Computed values

rock-salt GaTe [Fm-3m]
functional: rSCAN
density of states within about 0.2 eV of the Fermi level: 0.390 states/eV per atom
mean Fermi velocity: 11.54 10⁵ m/s

Cu5NiSn2 [R3m]
functional: r2SCAN
density of states within about 0.2 eV of the Fermi level: 0.296 states/eV per atom

Ti3MoGe2 [P-3m1]
functional: r2SCAN
density of states within about 0.2 eV of the Fermi level: 0.671 states/eV per atom

hexagonal Au₂Pb₃ [P6₃/mmc, hexagonal], +1% biaxial strain in the (0001) plane
functional: r2SCAN
density of states within about 0.2 eV of the Fermi level: 0.491 states/eV per atom
energy relative to the unstrained cell: 0.715 meV/atom
mean in-plane stress, positive in tension: 0.355 GPa

rhombohedral PtAuF₆ [R3̄, rhombohedral], at 4 GPa
functional: vdW-DF3-opt1
remark: doubtful: a missing or small moment may come from starting with too little spin, or none
density of states within about 0.2 eV of the Fermi level: 1.131 states/eV per atom

Pt3PdFe4 [P4mm]
functional: HLE17
density of states within about 0.2 eV of the Fermi level: 0.778 states/eV per atom
spin polarisation near the Fermi level: -66.72 %
largest spin moment on one atom: 3.153 μB

rhombohedral PtCu₅Al [R3m, rhombohedral]
functional: r2SCAN
density of states within about 0.2 eV of the Fermi level: 0.344 states/eV per atom

orthorhombic CaCd [Pnma, orthorhombic], on the lattice of CaZn
functional: AM05
density of states within about 0.2 eV of the Fermi level: 0.771 states/eV per atom